Calculated properties

GGA-PBEsol run on Si-doped rutile TiO₂ (1 Si replacing Ti in 8 formula units), coherent (110) epilayer on IrO₂ substrate, SG Cm, ideal rutile crystal axes (a ≤ b) (remark: not checked against measurements; for one orientation of the dopants; the cell is polar, so this may be a frozen ferroelectric's response; undoped rutile TiO2 comes out much too soft; includes local shifts around the defects) finished: ionic polarization calculated from formal charges = 50.3 μC cm⁻²